Calculated properties

crystal & system & method & remark & initial-state In 1s core-level binding energy shift relative to the In average in the defect-free film [eV] & In 1s binding energy shift without final-state effects, relative to the same atom in the absence of the defect [eV] \\
\hline
InGaZnO$_4$ in the amorphous phase & In atom (bonded to 6 O; 2.68 Å from the defect) at interstitial H (charge -1; as a hydroxyl; nearest metals Ga at 2.5 Å, Ga at 2.7 Å, In at 2.7 Å, Zn at 2.7 Å and Ga at 2.8 Å) & r²SCAN & not checked against measurements; a learned potential made the glass; it may ionize in a larger cell; metals trap two of the electrons, and in HSE06 such forms are almost never as stable as charge +1; includes a lasting rearrangement of the glass; without the cell's charged background, about 0.2 eV higher per unit of positive charge; with the core hole its sign may differ & -0.13 & -0.01 \\